[TASK on r²SCAN geometries] cubic In2O3 (space group Ia-3) in which As replaces 3.12% of the In atoms (9.5×10²⁰ cm⁻³), neutral dopant in a periodic supercell, site coordinated by 6 O, undoped r2SCAN lattice parameters, site symmetry 1, without SOC (remark: not checked against measurements; another form is close in energy, and other methods may prefer it): shift on doping of the fourth-lowest level into which the valence band edge splits = 0.099 eV, spectral weight of the fourth-lowest level into which the valence band edge splits = 50 %